{"formula": "RuRh2Pt", "sg": "I-4m2", "case": "+1% uniaxial strain along [001]", "xc": "rev-vdW-DF2", "density of states within about 0.2 eV of the Fermi level [states/eV per atom]": 1.230, "mean Fermi velocity [10⁵ m/s]": 4.384, "energy relative to the unstrained cell [meV/atom]": 1.396, "uniaxial stress, positive in tension [GPa]": 3.206}
{"formula": "FrBe2BO3F2", "sg": "R32, No. 155", "xc": "HSE06 hybrid DFT", "theoretical smallest direct gap [eV]": 7.163}
{"formula": "CrMn2Ni", "sg": "P4/mmm", "xc": "MEAM (force field)", "remark": "without LO-TO splitting", "top optical phonon [cm-1]": 288}
{"formula": "Ti4PtLi", "sg": "P4/mmm, No. 123", "case": "(110) biaxial strain, ε = -2.4%", "xc": "DFT (PBEsol)", "density of states within about 0.2 eV of the Fermi level [states/eV per atom]": 0.560, "energy relative to the unstrained cell [meV/atom]": 8.649, "mean in-plane stress, positive in tension [GPa]": -3.714}
{"formula": "VWCuPt", "sg": "Pmmm, No. 47", "xc": "PET-OMat-S (machine-learned potential)", "volume [Å³/atom]": 14.1}
{"formula": "AcAgOS", "sg": "P4/nmm, No. 129", "xc": "HSE06 hybrid DFT", "volume [Å³/atom]": 20.1}
{"formula": "TiVC2", "sg": "R-3m, No. 166", "xc": "WC", "density of states within about 0.2 eV of the Fermi level [states/eV per atom]": 0.416, "mean Fermi velocity [10⁵ m/s]": 4.106}
{"formula": "BaNiGa2", "sg": "R-3m, No. 166", "xc": "r2SCAN meta-GGA", "energy of formation [eV/atom]": -0.43}
{"formula": "MoPdGeSi", "sg": "Pmn2_1, No. 31", "xc": "r2SCAN+D3(BJ)-ATM", "volume [Å³/atom]": 15.1}
{"formula": "AgGaSn", "sg": "Fmmm, No. 69", "xc": "DFT (PBEsol)", "volume [Å³/atom]": 20.5}
{"formula": "HgAt", "sg": "F-43m, No. 216", "xc": "PET-MAD-S 1.6 (machine-learned potential)", "energy of formation [eV/atom]": -0.02}
{"formula": "LiCuGa2Se4", "sg": "I-42m, No. 121", "xc": "r2SCAN meta-GGA", "hole mass (harmonic mean over directions) [m_e]": 0.465}